{"formula": "orthorhombic AlAuEu", "sg": "Pnma, No. 62", "xc": "DFT-r2SCAN", "ΔEf [eV/atom]": -0.73}
{"formula": "PtGaO2", "sg": "R-3m", "xc": "DFT-r2SCAN", "ε2^inter(3 eV)": 5.6, "ε2^inter(5 eV)": 1.8}
{"formula": "trigonal LiTbTe₂", "sg": "P3̄m1, No. 164", "xc": "r²SCAN+rVV10", "ΔEf [eV/atom]": -1.53}
{"formula": "tetragonal AuCsI₃ perovskite", "xc": "r²SCAN+rVV10", "average Bader charge of Cs [e]": 0.85, "average Bader charge of Au [e]": 0.05, "average Bader charge of I [e]": -0.30}
{"formula": "orthorhombic AsCsKP₂", "sg": "Fmmm, No. 69", "xc": "r²SCAN+rVV10", "principal component of the electric field gradient at the cesium site [×10²¹ V/m²]": 6.01, "EFG asymmetry parameter η at the Cs site": 0.66, "unsigned quadrupole coupling constant (QCC) of Cs [MHz]": 0.498, "highest NQR transition frequency for Cs [MHz]": 0.102, "principal component of the electric field gradient at the potassium site [×10²¹ V/m²]": 1.51, "EFG asymmetry parameter η at the K site": 0.51}
{"formula": "orthorhombic Ir₄P₄Pu₃", "sg": "Immm, No. 71", "xc": "DFT-r2SCAN", "spontaneous magnetization [T]": 0.32, "Fermi-level spin polarization [%]": 41}
{"formula": "tetragonal AsRh₅Ti", "sg": "P4/mmm, No. 123", "xc": "DFT-r2SCAN", "V/N [Å^3/atom]": 14.6}
{"formula": "cubic InNi₂O₄", "sg": "Fd3̄m, No. 227", "xc": "r²SCAN+U", "V/N [Å^3/atom]": 11.1}
{"formula": "YCrTeO6", "sg": "P-31c", "xc": "r²SCAN+U", "average Bader charge of Y [e]": 2.36, "average Bader charge of Cr [e]": 1.89, "average Bader charge of Te [e]": 3.44, "average Bader charge of O [e]": -1.28}
{"formula": "trigonal Br₆SnTlTm", "sg": "P312, No. 149", "xc": "r²SCAN+rVV10", "in-plane electron effective mass m*ab [m_e]": 1.4, "electron effective mass me* along the c direction [m_e]": 1.1}
{"formula": "orthorhombic Ga₂IrSr", "sg": "Cmcm, No. 63", "xc": "DFT-r2SCAN", "R(450 nm) [%]": 44, "R(550 nm) [%]": 57, "R(633 nm) [%]": 59, "R(650 nm) [%]": 58}
{"formula": "rhombohedral In₂Mg₃Pd₂", "sg": "R3̄m, No. 166", "xc": "DFT-r2SCAN", "ΔEf [eV/atom]": -0.50}